Calculated properties

At the r2SCAN meta-GGA level, MnP-type FeAs (space group Pnma) (+2.4% biaxial strain in the (010) plane) (remark: doubtful) shows a N(E) within ~0.2 eV of EF of 0.097 states/eV per atom. At the PBE+D2 level, Heusler Co₂MnSb (space group Fm-3m, No. 225) (remark: doubtful) shows a N(E) within ~0.2 eV of EF of 0.308 states/eV per atom and a DOS spin polarization near EF of 51.32 %. At the r2SCAN meta-GGA level, C₃Hf₂Si₃Sn₂ (space group R3m, No. 160) (using the Pb₂Si₃C₃Sn₂ cell parameters) shows a N(E) within ~0.2 eV of EF of 0.501 states/eV per atom. At the GGA-PBE level, C₃GePb₃Sn (space group Pm, No. 6) (+2% (100) biaxial strain) shows a N(E) within ~0.2 eV of EF of 0.223 states/eV per atom, a strain energy of 7.240 meV atom⁻¹ and a mean in-plane stress σ∥ (positive = tensile) of 2.525 GPa.